Computed values

Crystal  Space group  System  Method  Remark  Result
the gas-phase insertion RhH(CO)4 + SiF2 → Rh(SiHF2)(CO)4  -  -  r²SCAN-D4//ωB97X-D3(BJ)  the same calculation in ωB97M-V missed its lab check on transition metals' reaction enthalpies  enthalpy of reaction at 298 K -202.2 kJ/mol
VN  P-6m2  Na migration by the vacancy mechanism, on V's site, paired with a vacancy of V  r2SCAN  a structure wasn't relaxed in its final electronic state  Q_Bader(Na), lowest-energy state 0.80 e; magnetic moment of Na in the lowest-energy state 0 μB; ground-state relaxation volume 2.3 Å³; shortest Na-N distance in the lowest-energy state 2.12 angstrom; shortest Na-V distance in the lowest-energy state 2.61 angstrom
In-Ga-Zn oxide (amorphous, 1:2:1 metal atomic ratio)  -  Ga atom (bonded to 4 O; 3.98 Å from the defect) at interstitial H (charge -1; as H on metal; nearest metals Ga at 1.7 Å, In at 2.1 Å, Zn at 3.5 Å, Ga at 3.6 Å and Ga at 3.8 Å)  r2SCAN  such values missed their lab check; a learned potential made the glass; usually not the lowest form at this charge; includes a lasting rearrangement of the glass  NQCC C_Q for Ga-71 -18.1 MHz; quadrupole asymmetry parameter η 0.87
dissociation of Nb(CH₃)₃Cl₂* into Nb(CH₃)₃Cl* and Cl* on the Si-terminated NbSi₂(10-12) surface precovered with 13.7 Si atoms/nm²  -  supercell area of 1.53 nm²  r²SCAN+rVV10//rev-vdW-DF2  the same calculation in rev-vdW-DF2 missed its lab check on clean surfaces' barriers; an adsorbed state may be short-lived; a ligand has nearly left the adsorbed molecule; the layer has a lower arrangement that the search missed; the barrier may be too high, as the path starts above the reactants' lowest state  activation energy from the adsorbed reactant 0.83 eV
In-Ga-Zn oxide (amorphous, 1:1:2 metal atomic ratio)  -  O atom (bonded to 2 In and 2 Zn; 2.92 Å from the defect) at an O vacancy holding two H (charge 0; as two H on metals; the missing O was bonded to 1 Ga and 2 Zn; nearest metals Ga at 1.9 Å, Zn at 1.9 Å, Zn at 2.1 Å, Zn at 3.1 Å and Ga at 3.3 Å)  LAK on r²SCAN geometries  such values missed their lab check; a learned potential made the glass  ¹⁷O quadrupolar coupling constant C_Q -2.96 MHz
HfSiO₄  I4₁/amd, tetragonal  F-on-O substitution (F_O), net magnetization 0 μB (q = +1), 1 μB (q = 0)  r2SCAN  one charge is never the lowest (negative U); such values missed their lab check  relaxation energy in charge state +1, from the equilibrium geometry of charge state 0 3.16 eV
perovskite BaTiO3 with 1 Bi for Ba and 1 Li for Ba in 8 formula units  -  lowest arrangement found, stress-free, space group P4mm, pseudocubic axes a ≤ b ≤ c, single domain at 0 K and fixed strain  r²SCAN+rVV10 with PBEsol's Born charges and ε∞  this method missed its lab check; the cell is polar, so this may be a frozen ferroelectric's response  average static permittivity ⟨ε_s⟩ 109; static k-value in the a direction 155; b-axis static dielectric constant 155; static dielectric constant along c 17.4
gaseous Si(nPr)F2  -  name: difluoro(propyl)silicon  G0W0@ωB97X-D3(BJ)//ωB97X-D3(BJ)  not checked against measurements  negative of the energy of occupied level 13 relative to vacuum, counted from the highest, degenerate levels grouped 18.9 eV; negative of the energy of occupied level 14 relative to vacuum, counted from the highest, degenerate levels grouped 20.1 eV; negative of the energy of occupied level 15 relative to vacuum, counted from the highest, degenerate levels grouped 20.2 eV; negative of the energy of occupied level 16 relative to vacuum, counted from the highest, degenerate levels grouped 22.7 eV; negative of the energy of occupied level 17 relative to vacuum, counted from the highest, degenerate levels grouped 25.4 eV; negative of the energy of occupied level 18 relative to vacuum, counted from the highest, degenerate levels grouped 37.0 eV
transfer of CH₃ from adsorbed Si(CH₃)₃(OC(CH₃)(CHC(CH₃)(O))) to the Co(0001) surface to leave adsorbed Si(CH₃)₂(OC(CH₃)(CHC(CH₃)(O)))  -  -  harmonic transition-state theory on optB88-vdW//rev-vdW-DF2  the same calculation in rev-vdW-DF2 missed its lab check on barriers; DFT didn't follow the whole path  log10 of the forward rate coefficient in s⁻¹ at 200 °C -1.4; log10 of the forward rate coefficient in s⁻¹ at 300 °C 0.9; log10 of the forward rate coefficient in s⁻¹ at 400 °C 2.6; log10 k_b (s⁻¹ per site, unit coverages) at 300 °C 0.4; log10 of the reaction probability per incident gas molecule at 300 °C -2.6
monoclinic HfO2  P21/c  C on O's site next to Mg on Hf's site, charge -1, spin 1/2, on the O site with 3 Hf at a mean 2.08 Å, about C1 symmetry, nucleus: O with 4 Hf at 2.15 to 2.22 Å, 2.65 Å from the atom with the most spin  PBEsol on HSE06 geometries  this charge is never the stable one; the sign means little, as η is near 1  ¹⁷O NQCC 0.92 MHz
Ga₂O₃ with an amorphous structure  -  Ga atom (neighbours O at 1.88, 1.91 and 1.91 Å; nearest metal Ga at 3.00 Å; 3.88 Å from the defect) with the most spin in its sphere at an O vacancy holding one H (charge 0; as H on metal; the missing O was bonded to 3 Ga; nearest metals Ga at 1.9 Å, Ga at 2.1 Å, Ga at 2.1 Å, Ga at 3.1 Å and Ga at 3.6 Å)  HSE06 on r²SCAN geometries  a learned potential made the glass; this form is never the stable one in HSE06  integrated s spin density within the atom's PAW sphere 0.224 electrons; p component of the local spin magnetization in the PAW sphere 0.095 electrons; on-site d spin population (PAW sphere) 0.007 electrons
zinc blende GaAs  -  Cl-on-As substitution (Cl_As), net magnetization 0 μB (q = +2), 1 μB (q = +1)  HISS  one charge is never the lowest (negative U); this method missed its lab check  transition level ε(2+/+) measured from the VBM 1.47 eV; transition level ε(2+/+) measured down from the CBM 0.25 eV
additional Mn atom in F-doped silica glass (SiOF) with 7% F  -  averaged over the lowest-energy site in each cell  r2SCAN  not checked against measurements; the glass is a bond-switching model  transition level ε(2+/+) measured from the VBM 3.10 eV; transition level ε(+/0) measured from the VBM 3.41 eV
cubic diamond (C)  -  substitutional Sc (Sc_C), net magnetization 0 μB (q = +1), 1 μB (q = 0)  HSE06  the spin is unsure; may be a broken-symmetry spin state; such values missed their lab check  luminescence band width at 0 K for capture of an electron by the defect with charge +1 0.14 eV; emission linewidth at 0 K for hole capture by the 0 charge state 0.15 eV
Si-I  -  Au–S defect pair (Au_Si–S_Si), most stable configuration of each charge state  r2SCAN  one charge would lose its carrier to a band  acceptor ionization energy (0/−) 0.78 eV; pressure coefficient of the (0/-1) transition level relative to the valence band maximum -5 meV/GPa; linear pressure coefficient of E_CBM − ε(0/-1) -13 meV/GPa
OH-terminated α-cristobalite SiO₂(101) with 4.9 single Si-OH groups per nm²  -  band of the O-C stretch of CH3 bonded to O (mixed with the Hf-O stretch of O bonded to C and Hf; the highest in wavenumber of 3 such; one mode per cell) at the reacting site before the step O-Hf(OMe)3* + H2S → O-Hf(OMe)2(SH)* + MeOH (earlier: Hf(OMe)4 monomer binds at O-H and loses OMe as MeOH), 1.6 nm² surface cell  rev-vdW-DF2  not checked against measurements  infrared band strength per cell for out-of-plane polarisation 150 km/mol
In-Ga-Zn oxide (amorphous, 5:1:6 metal atomic ratio)  -  In atom (neighbours O at 2.18, 2.23, 2.24, 2.25 and 2.30 Å; H at 1.77 Å; nearest metal Zn at 2.96 Å; 1.77 Å from the defect) at interstitial H (charge -1; as H on metal; nearest metals In at 1.8 Å, In at 1.9 Å, In at 2.8 Å, Ga at 3.1 Å and In at 3.5 Å)  LAK ΔSCF on r²SCAN geometries  not checked against measurements; a learned potential made the glass; usually not the lowest form at this charge; includes a lasting rearrangement of the glass; without the cell's charged background, about 0.2 eV higher per unit of positive charge  In 3d core-level shift (CLS) from the mean In binding energy in the pristine film -0.28 eV
the gas-phase ligand exchange MoO2F2 + BCl3 → MoO2ClF + BCl2F  -  -  ωB97M-V//ωB97X-D3(BJ)  not checked against measurements  ΔH‡(298 K) relative to separated reactants on the singlet surface 9.2 kJ/mol
α-PdCl₂ (110) surface  -  reaction Pd(PEt3)2* + 2 Cl* → Pd vacancy + PdCl2(PEt3)2(g) at a top Pd atom (originally bonded to 4 Cl), 1.55 nm² supercell  r²SCAN+rVV10  not checked against measurements  ΔE_des of the etch product 3.50 eV
α-Al₂O₃ (0001) (hydroxylated, bridging OH: 15.3 nm⁻²)  -  C atom (in C2H7NSi; bonded to 3 H and N; one of 2 alike) of the adsorbed product of the step O-H* + O-SiH(NMe2)2* → (O)2SiH(NMe2)* + HNMe2 (earlier: SiH(NMe2)3 binds at O-H and loses NMe2 as HNMe2), surface concentration Γ = 0.73 nm⁻²  HSE06 ΔSCF on r²SCAN+rVV10 geometries  not checked against measurements; the product may have lower forms  C 1s XPS chemical shift vs. gas-phase SiH[N(CH3)2]3 (C bonded to 3 H and N) -1.37 eV
zinc blende GaP  F-43m, cubic  Mg–vacancy defect pair (Mg_Ga–Va_Ga), most stable configuration of each charge state  HSE06  the pair may not be bound; not checked against measurements  hydrostatic strain-induced shift in formation energy for charge state q = -4 at ΔV/V = -1.5%, with E_F at the valence band maximum -43 meV; hydrostatic strain-induced shift in formation energy for charge state q = -4 at ΔV/V = +1.5%, with E_F at the valence band maximum 20 meV; strain-induced change in formation energy of the defect in charge state -4 with the Fermi level at the valence band maximum, most favourable orientation, (001) biaxial strain of -2% -454 meV; strain-induced change in formation energy of the defect in charge state -4 with the Fermi level at the valence band maximum, most favourable orientation, (001) biaxial strain of +2% -578 meV; formation energy at -1% strain under [110] uniaxial stress relative to the unstrained crystal, charge state -4, energetically most favourable orientation, Fermi level at the valence band maximum -269 meV; formation energy at +1% strain under [110] uniaxial stress relative to the unstrained crystal, charge state -4, energetically most favourable orientation, Fermi level at the valence band maximum -135 meV
TiN  Fm-3m, cubic  ordered alloy with iridium at a site fraction x = 1/8 on the titanium sublattice, neutral Ti7IrN8 cell of symmetry Fm-3m, in tension along [100], other stresses relaxed  RPBE  -  true stress at 1% elongation 1.78 GPa; true stress at 1.38% elongation 1.90 GPa; true stress at 1.75% elongation 2.04 GPa; true stress at 2.5% elongation 2.55 GPa; true stress at 5% elongation 4.95 GPa; true stress at 7.5% elongation 7.07 GPa
the second transition state in the aqueous cleavage of the Ge-Ge bond of Ge(OH)3-GeH3 (a cluster model of germanium) by OH⁻ with N(CH3)4⁺  -  3 further explicit waters, etchant at 1 mol/L, its parts already together, associative path; at this point: Ge-Ge breaks  ωB97M-V/SMD//B3LYP-D4  -  Ge-Ge Wiberg bond order (bond to the leaving group) 0.17; IAO net charge q(Ge) of the central atom 1.71 e; IAO charge on the leaving Ge -0.38 e
atomic H adsorbed on Ir(211) precovered with 2.2 acac per nm²  -  1.82 nm² cell, acac: acetylacetonate  RPBE//rev-vdW-DF2  the same calculation in rev-vdW-DF2 missed its lab check on clean surfaces; the clean surface's cell may differ in width  change in adsorption energy relative to the clean surface (positive = weaker binding) 0.35 eV
gaseous Sn(CH3O)3Cl  -  -  ωB97X-D3(BJ)  -  total dipole moment 0.56 D
In-Ga-Zn oxide (amorphous, 1:4:1 metal atomic ratio)  -  Ga atom (bonded to 6 O at 1.96 to 2.07 Å), defect-free quenched configuration #5  LAK on r²SCAN geometries  such values missed their lab check; a learned potential made the glass; the sign means little, as η is near 1  NQCC C_Q for Ga-71 -8.4 MHz
reaction Al(CH3CH(CH2)CH3)(Cp)* → Al(Cp)* + CH3CH(CH2)CH3* on Al/Cu-terminated θ-CuAl2(101)  -  -  rev-vdW-DF2  -  d(Al–C) at the transition state for the bond being cleaved 2.41 angstrom; absolute value of the transition-state imaginary frequency, frozen slab 87 cm⁻¹; q_ads(TS), net Bader charge 0.04 e; ZPE correction to the forward barrier -0.01 eV
rearranged form of bare monoclinic ZrO2(001), after adsorbing 2.8 HBr per nm²  -  reaction HBr(g) → HBr(surface, split or whole), 1.07 nm² cell  RPBE//r²SCAN+rVV10  not checked against measurements; a rebuilt layer, which a real surface needn't reach  avg. reaction energy, zero to current coverage -1.15 eV; interval-averaged reaction energy (coverage from 0.9/nm² to the current coverage) -0.81 eV
SiH₃SiH₂ on Mo₃Si(110) with Si termination and an Cl precoverage of 4.4 per nm²  -  supercell area of 1.35 nm²  r²SCAN+rVV10//rev-vdW-DF2  the same calculation in rev-vdW-DF2 missed its lab check on clean surfaces; the layer rearranges into a higher form than its reference, and a lower one may exist; an adsorbate has partly split; an adsorbed state may be short-lived  E_f (vs. SiH₄(g), H₂(g)) -2.18 eV; change in adsorption energy relative to the clean surface (positive = weaker binding) -0.11 eV
4H-SiC  P63mc  Be on Si's site next to Be on Si's site, 4H polytype, charge -1, spin 1/2, on the hexagonal site of Si and the hexagonal site of Si, about C1 symmetry, nucleus: Si with 4 C at 1.86 to 1.90 Å, 1.86 Å from the atom with the most spin  r²SCAN on HSE06 geometries  -  local spin population from Voronoi analysis 0.003 electrons
amorphous In-Ga-O with In:Ga = 1:2  -  O atom (bonded to 2 In and 2 Ga; 3.36 Å from the defect) at an O vacancy (charge +2; the missing O was bonded to 1 In and 2 Ga; nearest metals Ga at 2.4 Å, In at 2.5 Å, Ga at 2.5 Å, In at 3.1 Å and Ga at 3.6 Å)  HSE06 on r²SCAN geometries  such values missed their lab check; a learned potential made the glass; includes a lasting rearrangement of the glass  ¹⁷O quadrupolar coupling constant C_Q 3.61 MHz
amorphous Ga-Zn-O with Ga:Zn = 2:1  -  Ga atom (with a share of the trapped electrons; neighbours O at 1.87, 1.92 and 1.93 Å; nearest metal Ga at 2.52 Å; 1.55 Å from the defect) at an O vacancy (charge 0; the missing O was bonded to 2 Ga and 1 Zn; nearest metals Ga at 1.5 Å, Ga at 1.6 Å, Zn at 2.4 Å, Zn at 3.1 Å and Ga at 3.2 Å)  HSE06 on r²SCAN geometries  such values missed their lab check; a learned potential made the glass  NQCC C_Q for Ga-71 -18.6 MHz; quadrupole asymmetry parameter η 0.77